Simulation summary

With r2SCAN, we obtain for ScRh2PtB (P4/mmm) an ε′(633 nm) of 11 and an imaginary part of the dielectric constant at a wavelength of 633 nm of 27.